Simulation summary

Sr₂Ca₂Sb₂O [Imm2, No. 44] | SevenNet-0 (machine-learned potential) | E_form -1.60 eV/atom
Ti₃V₃Al₂C₄ [P-3m1, No. 164] | GGA-PBE (remark: doubtful: it includes the strain energy of another functional's geometry) | E_form -0.72 eV/atom
ordered In₀.₄Ga₀.₆Sb [R3m, No. 160] | MACE-MPA-0 (machine-learned potential) | E_form -0.13 eV/atom
PbMgSb4O12 [P-31m] | GGA-PBEsol | E_form -1.63 eV/atom